Simulation summary

When NaScCr2O8·2H2O (C2/c) is calculated with r2SCAN, the formation energy is -1.90 eV per atom.

When orthorhombic PdSiS (Pca21) is calculated with r2SCAN, the formation energy is -0.57 eV per atom.

When monoclinic Na3Zn2RhO6 (C2/m) is calculated with r2SCAN, the formation energy is -1.46 eV per atom.

We ran r2SCAN on rhombohedral Eu6UO12 (R-3) and found that its formation energy is -3.29 eV per atom.

When cubic TaVW2 (Fm-3m) is calculated with r2SCAN, the formation energy is -0.04 eV per atom.

We ran r2SCAN on Hf2Ni9Ga (P4/mmm) and found that its formation energy is -0.42 eV per atom.

When LaZnIn (P63/mmc) is calculated with r2SCAN, the formation energy is -0.50 eV per atom.

We ran r2SCAN on orthorhombic CeRh2Si (Cmcm) and found that its formation energy is -1.06 eV per atom.

When monoclinic K3Pb2NpS6 (C2/m) is calculated with r²SCAN+rVV10, the formation energy is -1.30 eV per atom.

When tetragonal Hf2MnRu (P4/mmm) is calculated with r2SCAN, the formation energy is -0.42 eV per atom.

When TaNbB (Cmcm) is calculated with r2SCAN, the formation energy is -0.58 eV per atom.

We ran r2SCAN on orthorhombic MgRhAuZn (Pmmm) and found that its formation energy is -0.51 eV per atom.

When tetragonal Y2Rh5As2 (P4/mmm) is calculated with r2SCAN, the formation energy is -0.85 eV per atom.

When orthorhombic Pd3Pt2Au3 (Immm) is calculated with r2SCAN, the formation energy is -0.04 eV per atom.

When rhombohedral CaIrF6 (R-3) is calculated with r2SCAN, the formation energy is -2.64 eV per atom.

When tetragonal Sc5Rh4Si10 (P4/mbm) is calculated with r2SCAN, the formation energy is -0.86 eV per atom.